## Sn2GeSiO8 [P2/m, monoclinic], neutral oxygen-site vacancy (next to 1 Ge and 2 Sn), 48-atom cell, from the pure elements
GGA-PBEsol results
energy of formation: 3.6 eV

## GaSe, neutral selenium-site vacancy in a sheet, 36-atom cell, Se-rich
GGA-PBEsol results
remark: doubtful: it includes the strain energy of another functional's geometry
energy of formation: 3.0 eV

## Al2GaIn3Sb6 [P-4m2, tetragonal], neutral antimony-site vacancy (site 3 of 3), 24-atom cell, from the pure elements
GGA-PBE results
energy of formation: 2.5 eV

## WHf4C5 [R-3m, rhombohedral], neutral hafnium-site vacancy (site 2 of 2), 30-atom cell, from the pure elements
GGA-PBEsol results
energy of formation: 9.5 eV

## BPS4 [I222], neutral P vacancy, under +2.4% of biaxial strain in the (001) plane, 36-atom cell, from the pure elements
LDA results
remark: doubtful: it includes the strain energy of another functional's geometry
energy of formation: 2.8 eV

## Zn3Be2S4Se [R3m, rhombohedral], neutral selenium-on-sulfur antisite (site 2 of 4), 40-atom cell, from the pure elements
TPSS results
remark: doubtful: it includes the strain energy of another functional's geometry
energy of formation: 0.6 eV

## Al3PAsSb [P3m1, trigonal], neutral aluminum-site vacancy (next to 3 As and 1 Sb), 24-atom cell, from the pure elements
GGA-PBE results
remark: doubtful: it includes the strain energy of another functional's geometry
energy of formation: 2.8 eV

## Si4GeC3 [P-43m, cubic], neutral carbon-site vacancy, 32-atom cell, from the pure elements
GGA-PBE results
remark: doubtful
energy of formation: -0.8 eV